beta-silver aluminium oxide, +1.5% uniaxial strain along [001] by GGA-PBEsol (remark: doubtful) -> static dielectric constant ε_0 10.0
NaMgBN2 in I-4m2, -1.5% uniaxial strain along [001] by GGA-PBEsol -> static dielectric constant ε_0 6.0
AcBaIO₂ in I4mm by GGA-PBEsol -> static dielectric constant ε_0 13.1
ZrGeO4 in Cmmm, -1.5% biaxial strain in the (001) plane by r²SCAN -> static dielectric constant ε_0 22.7
AlKSe₂ in C2 by GGA-PBEsol -> static dielectric constant ε_0 8.3
AgBiBr₆Li₂ in R3 by r²SCAN+D3(BJ) -> static dielectric constant ε_0 13.3
scheelite-type barium tungsten oxide in I4₁/a, at 4.5 GPa by GGA-PBEsol -> static dielectric constant ε_0 9.2 [experiment: BaWO4 (I41/a) at ambient pressure: static permittivity 8.2 (ceramic, microwave frequency, sintered)]
BaSr3Li3AgAs4 in Cm by GGA-PBEsol (remark: doubtful) -> static dielectric constant ε_0 25.4